Computed values

- Cu3 Si1 [P63/mmc], (0001) slab, film 6.1 angstroms in thickness: BEEF-vdW (remark: doubtful) E_vac − E_F 5.04 eV
- Mo2 S2 Se1 Te1, P_S defect (site 1 of 2) in a sheet, 1/12 substitution: DFT-HSE06 (remark: doubtful: the k-mesh, or the interpolation on it, may be too coarse) E_vac − E_F 5.22 eV
- Y3Ag2Al [P4/mmm], (110) surface, 7.5 Å film: DFT-r2SCAN E_vac − E_F 3.44 eV
- Ge1 Hf1 Ta1 [I4/mmm], (100) slab, film 7.7 angstroms in thickness: SOGGA E_vac − E_F 4.22 eV
- Ni1 Sc1 [Pm-3m], (110) slab, film 8.8 angstroms in thickness: DFT (LDA) E_vac − E_F 3.67 eV
- Cu1 In1 Sn1 [F-43m], (110) slab, film 8.9 angstroms in thickness: DFT-HSE06 (remark: doubtful) E_vac − E_F 4.30 eV
- Mg1 Ni2 Zr1 [Amm2], (010) slab, film 5.0 angstroms in thickness: DFT-HSE06 E_vac − E_F 3.81 eV
- L12 ZrAl3 [Pm-3m], (111) slab, film 4.7 angstroms in thickness: TASK E_vac − E_F 4.09 eV [observed: ZrAl3 (phase not stated): work function = 3.31 eV (1400 K, approximate)]
- Cu2 Ru1 Sc8 [C2/m], (110) slab, film 8.9 angstroms in thickness: rev-vdW-DF2 E_vac − E_F 3.29 eV
- Al1 Ga1 Ge1, (110)-oriented slab, with a thickness of about 11 Å, orientation given in the ordered crystal's own axes: DFT-PBEsol E_vac − E_F 4.36 eV
- ordered CaGa1.5Al0.5 [Cm], (010) slab, film 4.5 angstroms in thickness: DFT-PBEsol E_vac − E_F 3.77 eV
- Au1 Pt2 Sr4 [R-3m], (10-11) slab, film 8.8 angstroms in thickness: r2SCAN+rVV10 E_vac − E_F 2.72 eV
- LiNbOsSn [F-43m], (110) surface, 8.9 Å film: vdW-DF3-opt1 E_vac − E_F 4.12 eV
- Ir1 Nb3 Pt2 [P4/mmm], (101) slab, film 10.9 angstroms in thickness: r2SCAN+SOC E_vac − E_F 4.51 eV
- Fe1 V2 W1 [Fm-3m], (110) slab, film 6.2 angstroms in thickness: DFT (LDA) (remark: doubtful) E_vac − E_F 4.66 eV
- Ir3 Zn1 [I4/mmm], (100) slab, film 9.6 angstroms in thickness: vdW-DF E_vac − E_F 5.05 eV